* ordered InTe₀.₇₅S₀.₂₅, 2D slab: PBE+D3(BJ) alloy formation energy referenced to the corresponding InS and InTe sheets 7.673 meV/atom
* ordered InTe₀.₂₅S₀.₇₅, 2D slab: PBEsol alloy formation energy referenced to the corresponding InS and InTe sheets 6.912 meV/atom
* ordered InTe₀.₅S₀.₅, 2D slab: PBEsol alloy formation energy referenced to the corresponding InS and InTe sheets 5.383 meV/atom